Calculated properties

Sc2TaNbO8 (space group Immm), (001) surface, 6.8 Å film / DFT (PBE) (remark: doubtful: it includes the strain energy of another functional's geometry) / surface energy: 0.3 J m-2
tantalum(IV) sulfide (space group #166), two-dimensional crystal, 1L / PBE+D3(BJ) / cleavage energy: 0.5 J m-2
full-Heusler MnNi2Sb, Al_{Ni} defect, substituted fraction x = 1/16 / MACE-MPA-0 (machine-learned potential) / substitutional energy: 1.1 eV
Ti2VC3 (space group #71), (001) facet, 13.5 Å thick layer / PET-OMat-S (machine-learned potential) / surface energy: 3.2 J m-2
Na6Li2HfO6 (space group P1) / SevenNet-0 (machine-learned potential) / Debye temperature from elastic constants: 427.8 K
CdHgZnS3 (space group #156), Hg_{Zn}⁰ defect, +2% biaxial strain in the (0001) plane of the ordered structure, 24-atom supercell, referenced to the pure elements / r2SCAN meta-GGA (remark: doubtful: it includes the strain energy of another functional's geometry) / formation energy: 1.0 eV
2H-SnS2 (space group P-3m1), sheet, 1 layer / r²SCAN+D3(BJ) (remark: doubtful: it includes the strain energy of another functional's geometry) / formation energy from the elements: -0.5 eV atom⁻¹
ordered Mg0.375Cd0.625S (space group #6) / r2SCAN meta-GGA (remark: doubtful: it includes the strain energy of another functional's geometry) / formation energy from the elements: -1.1 eV atom⁻¹
In2O3 (space group Pbcn), (100) surface, 8.0 Å film / MACE-MPA-0+D3(BJ) (machine-learned potential) / surface energy: 1.4 J m-2
Ti2HgSn (space group #47), (110) facet, 4.8 Å thick layer / DFT (PBE) (remark: doubtful: it includes the strain energy of another functional's geometry) / surface energy: 0.9 J m-2
CdSe2O5 (space group #15), (001) facet, 13.1 Å thick layer / WC (remark: doubtful: it includes the strain energy of another functional's geometry) / surface energy: 0.2 J m-2
half-Heusler titanium cobalt antimonide (space group #216) / r²SCAN+rVV10 / mean atomic volume: 17 Å³/atom
ordered Ge0.625Si0.375 (space group #25), Si_{i}⁰ defect, 32 atoms per supercell / r2SCAN meta-GGA / largest host-atom relaxation distance: 0.072 Å
magnesia, (10-10)-oriented film, approximately 12 Å thick / DFT (PBE) / electron affinity (EA): 2.2 eV
TiZrS3Se (space group #156), Lu_{Zr} defect, substituted fraction x = 1/4 / DFT (PBE) (remark: doubtful: it includes the strain energy of another functional's geometry) / substitutional energy: 0.3 eV
TiVO4 (space group Cmmm), neutral O vacancy (next to 2 Ti and 1 V), 24-atom cell / DFT (PBE) / electronic DOS in a window of about ±0.4 eV centered on the Fermi energy: 0.470 states/eV per atom / spin polarisation in the vicinity of the Fermi level: 83.70 % / cell spin magnetic moment: 5.997 Bohr magnetons / max. atomic spin moment m_s: 1.400 Bohr magnetons
GaAlP2 (space group P-4m2), Hg substituting for Ga, 1 in 8 / DFT-LDA (remark: doubtful: it includes the strain energy of another functional's geometry) / substitutional energy: 1.8 eV
ordered Si0.5Ge0.25Sn0.25 (space group #8), (010) facet, 7.7 Å thick layer / DFT (PBEsol) / E_vac − E_F: 4.5 eV
zinc-blende CdSe (space group F-43m) / PET-MAD-S 1.6 (machine-learned potential) / formation energy from the elements: -0.8 eV atom⁻¹; vs measured: CdSe (α, P63mc): formation enthalpy -147.1 kJ/mol (298.15 K, third-law evaluation, Knudsen effusion vapour pressure)
cubic scandium mononitride, (001) facet, 13.5 Å thick layer / DFT (PBEsol) / E_vac − E_F: 3.3 eV
BeTiB (space group #187), (11-20) facet, 6.6 Å thick layer / PET-OMAD-S (machine-learned potential) / surface energy: 3.4 J m-2
Hg2Zn3S4Se (space group #44), (010) facet, 7.9 Å thick layer / DFT-LDA / surface energy: 0.5 J m-2
TiHfCN (space group R-3m), neutral C vacancy, 32-atom cell, from the pure elements / r2SCAN meta-GGA (remark: doubtful: it includes the strain energy of another functional's geometry) / formation energy: 1.7 eV
Pb4Te3Se (space group Pmmm) / SevenNet-0 (machine-learned potential) / Hill-averaged shear modulus G_H: 20.75 GPa / modulus of elasticity (Hill average): 52.84 GPa / ν_H: 0.273 / v_L (polycrystal): 2.909 km s⁻¹ / transverse sound velocity v_t of the polycrystalline aggregate: 1.626 km s⁻¹ / Debye temperature from elastic constants: 166.1 K
FeAl (space group Pm-3m), (110) surface, 6.0 Å film / PET-OMat-S (machine-learned potential) / surface energy: 2.0 J m-2
V3WC4 (space group #221), B_{C} defect (next to 6 V), 25% B doping / DFT (PBEsol) / electronic DOS in a window of about ±0.4 eV centered on the Fermi energy: 0.523 states/eV per atom
Mn2AlB2 MAB phase (space group Cmmm) / DFT (PBEsol) / formation energy from the elements: -0.5 eV atom⁻¹
lanthanum triiodide (space group #148), two-dimensional crystal, 1L / PET-MAD-S 1.6+D3(BJ) (machine-learned potential) / cleavage energy: 0.2 J m-2
Li3GaAlInO6 (space group Cm) / DFT (PBEsol) / average distance between Al and its 6 nearest neighbours: 1.953 Å / average distance between In and its 6 nearest neighbours: 2.168 Å
CaMgGe (space group #216) / DFT (PBE) / K_0: 41 GPa
Li2Pd4ZnSn (space group #166), Ag_{Zn} defect, substituted fraction x = 1/4 / PET-OMAD-S (machine-learned potential) / substitutional energy: 1.1 eV
CrGaS2Br2 (space group #25), two-dimensional crystal, thickness of 2 layers / DFT (PBEsol) / max. atomic spin moment m_s: 2.699 Bohr magnetons